Calculated properties

[DFT (r2SCAN)] MgP4 (space group P21/c): electron mass (at 27° from the normal to the bc plane) = 0.28 m_e, electron mass (at 27° from c) = 0.70 m_e, electron mass (along b) = 0.92 m_e
[r2SCAN+rVV10] triclinic (O2)BiF6 (space group P-1, no. 2): electron mass (at 14° from [01−1]) = 30 m_e, electron mass (at 11° from the normal to the bc plane) = 48 m_e
[r2SCAN+rVV10] triclinic KAg5Cl8 (space group P-1, no. 2): electron mass (at 14° from [1−10]) = 1.4 m_e, electron mass (at 16° from the normal to the ab plane) = 2.1 m_e, electron mass (at 31° from [111]) = 19 m_e
[r2SCAN+rVV10] orthorhombic TlPb2NpCl8 (space group Pmmm, no. 47): electron mass (along a) = 11 m_e, electron mass (along b) = 24 m_e
[DFT (r2SCAN)] BaPbOsO6 (space group P312): electron mass (in the ab plane) = 2.4 m_e, electron mass (along c) = 4.0 m_e
[DFT (r2SCAN)] rhombohedral Rb2U3ZrO12 (space group R-3m, no. 166): electron mass (in the ab plane) = 11 m_e
[DFT (r2SCAN)] rhombohedral Rb2CrMoN4 (space group R3, no. 146): electron mass (in the ab plane) = 0.71 m_e, electron mass (along c) = 0.58 m_e
[r2SCAN+rVV10] orthorhombic C7H16N2O (space group P21212, no. 18): electron mass (along c) = 0.94 m_e, electron mass (along b) = 1.0 m_e, electron mass (along a) = 3.3 m_e
[r2SCAN+rVV10] C12H18BBrN3P (space group P-1): electron mass (at 21° from [110]) = 31 m_e
[r2SCAN+rVV10] C13H16O3Si (space group Cc): electron mass (along b) = 9.6 m_e, electron mass (at 11° from a) = 50 m_e
[r2SCAN+U] monoclinic Ba2Mn(BO3)2 (space group C2/m, no. 12): electron mass (at 23° from the normal to the ab plane) = 0.63 m_e, electron mass (along b) = 1.7 m_e, electron mass (along [10−1]) = 1.9 m_e
[r2SCAN+rVV10] orthorhombic C3H10Cl2N2Pd (space group Pbcm, no. 57): electron mass (along c) = 1.4 m_e, electron mass (along a) = 1.7 m_e, electron mass (along b) = 8.6 m_e